Simulation summary

compound; symmetry; method; result
BiSc2Li4SbS8; P-1; LAK; electron band mass 0.92 m_e
ZrGeO4; I41/a; DFT (LDA); calculated minimum direct band gap 3.978 eV